Computed values

An O atom (bonded to 2 In, 1 Ga and 1 Zn at 1.91 to 2.35 Å) in amorphous InGaZnO4 (cooled at 3 K/ps) (defect-free, quenched sample 8) was studied in DFT-r2SCAN (remark: such values missed their lab check; a learned potential made the glass), where its ¹⁷O quadrupole coupling C_Q (eQV_zz/h) equals -2.85 MHz and its EFG asymmetry parameter η equals 0.33.
Within rev-vdW-DF2//r²SCAN+rVV10, the reaction NMe3 → C3H8N* + H* (by C-H scission; NMe3 = trimethylamine) on pristine Ru(0001) (1.01 nm² surface unit cell) (remark: not checked against measurements) is found to have an adsorbed-product state energy with respect to the isolated reactants (with annealing of the surface) of -1.65 eV.
Within B2GP-PLYP-D3(BJ)//ωB97X-D3(BJ), the gas-phase dissociative electron attachment e⁻ + TiEtCl → TiEt⁻ + Cl (remark: not checked against measurements) is found to have a thermodynamic threshold energy at 0 K of 4.37 eV.
Within DFT-r2SCAN, wurtzite GaN with Y on 16.7% of the cation sites ((0001) film at -2% biaxial strain, one quasi-random Ga40Y8N48 cell) (remark: not checked against measurements) is found to have an electromechanical coupling coefficient k_t² of 2.1 %.
Within DFT-r2SCAN, (101) cleavage of indium (No. 139) (body-centred tetragonal structure, cut between atomic planes 2.72 Å apart) (remark: in r2SCAN the structure is unstable, or nearly so, even before it's strained) is found to have an energy per unit area to pull the two half-crystals rigidly apart by 0.15 Å of 0.018 J/m^2, an energy per unit area to pull the two half-crystals rigidly apart by 0.3 Å of 0.063 J/m^2, an energy per unit area to pull the two half-crystals rigidly apart by 0.45 Å of 0.123 J/m^2, an energy per unit area to pull the two half-crystals rigidly apart by 0.56 Å of 0.170 J/m^2, an energy per unit area to pull the two half-crystals rigidly apart by 0.6 Å of 0.187 J/m^2 and an energy per unit area to pull the two half-crystals rigidly apart by 0.8 Å of 0.269 J/m^2.
Within DFT-PBEsol, the band of the scissor of NH2 bonded to Si (one mode per cell) at the reacting site after the step NH3(g) → NH2* + H* (at two bonded surface atoms (bare Si and bare Si)) on Si(110) with adsorbed H covering the rest of the surface (1.3 nm² supercell) (remark: not checked against measurements; the product may have lower forms) is found to have a per-cell infrared absorption intensity for light polarized normal to the surface of 4.3 km/mol.
Within r²SCAN on rescaled PBEsol geometries, cobalt (No. 225) (remark: not checked against measurements) is found to have a bulk ballistic conductance per unit area along [001] at 300 K of 1.26 ×10¹⁵ S/m².
HfCl4 adsorbed on a full inhibitor layer of ethanol (bound by EtOH + OH* → C2H5O* + H2O; 5.9 per nm²) on a-HfO$_2$ with an OH site density of 6.7 sites/nm² (1.19 nm² surface unit cell) was studied in rev-vdW-DF2//r²SCAN+rVV10 (remark: not checked against measurements; one patch of a glass that a learned potential made), where its energy change on adsorption of the intact molecule (negative if bound) equals -0.48 eV.
Within rev-vdW-DF2, atomic Mo adsorbed on Mo(321) is found to have a q$_{ads}$ (Bader) of -0.13 e, a work function shift on adsorption at 1 adsorbate per 1.11 nm² of -0.10 eV and a largest harmonic frequency of the adsorbed species of 211 cm-1.
Within optB88-vdW//rev-vdW-DF2, CH$_3$CH adsorbed on the Si-terminated (10$\bar{1}$1) surface of hexagonal MoSi$_2$ (remark: the same calculation in rev-vdW-DF2 missed its lab check) is found to have a formation energy referenced to gas-phase CH$_4$ and H$_2$ of 0.96 eV.
the gas-phase reaction Si(NMe2)3(OPh) → Si(NMe2)3 + OPh was studied in ωB97M(2)//PBE0-D3(BJ) (remark: not checked against measurements), where its bond dissociation enthalpy (BDE) at 298 K equals 448.1 kJ mol⁻¹.
MnP-type PdSi(010) roughened by a half-monolayer strip of its own atoms between two straight steps (step-to-step spacing L ≈ 12.3 Å, 137 Å² periodic surface cell) was studied in LAK + Boltzmann transport (remark: the same calculation in r2SCAN missed its lab check on pure metals), where its non-specularity 1 − p of electron scattering (0 if specular) equals 0.763, its direction-averaged (ρ − ρ$_{bulk}$)·d per surface of a thick film equals 17.28 μΩ cm nm, its excess resistivity–thickness product per surface in the thick-film limit, with current along the [100] step edges equals 10.68 μΩ cm nm and its thickness times the resistivity added by one surface of a thick film, for current crossing the steps along [001] equals 23.77 μΩ cm nm.
Within DD-r²SCAN, interstitial Si in β-Si3N4 (P63/m) (net spin 1 μB at charge +3 and 0 μB at charge +2, in a metastable form at charge +2) is found to have a generalised configuration coordinate offset ΔQ between the +3 and +2 charge states of 1.89 amu^½ Å and a maximum ionic displacement between the +3 and +2 charge states of 0.27 Å.
Within r²SCAN+rVV10, vacancy-compensated Sc-doped Pca2₁ Hf$_{0.5}$Zr$_{0.5}$O$_2$, Sc on 6.25% of cation sites and vacancies on 1.56% of O sites (polar-phase (111) in-plane lattice, ε$_∥$ = +2%, this phase in its lowest-energy epitaxial orientation, single quasirandom Hf$_{15}$Zr$_{15}$Sc$_2$O$_{63}$ supercell) is found to have an effective coordination number (ECN) of O of 3.4 and an average bond length of O of 2.144 Å.
Within rev-vdW-DF2, the reaction Rh(C2H4)2Cp(g) + 15/2 HCHO(g) → Rh(s) + 2 C2H4(g) + 15/2 CO(g) + 5 CH4(g) (remark: this method missed its lab check, putting depositions too far uphill) is found to have an electronic energy of reaction of -2.58 eV, a free energy change of the reaction at 200 °C, 1 bar of each gas of -6.90 eV, a free energy change of the reaction at 300 °C, 1 bar of each gas of -7.75 eV and a free energy change of the reaction at 400 °C, 1 bar of each gas of -8.59 eV.
cyclic CCCH$_2$CH$_2$CCCH$_2$CH adsorbed on the Ir(211) surface was studied in rev-vdW-DF2, where its q$_{ads}$ (Bader) equals -0.65 e, its work function shift on adsorption at 1 adsorbate per 1.09 nm² equals -0.79 eV and its largest harmonic frequency of the adsorbed species equals 2991 cm-1.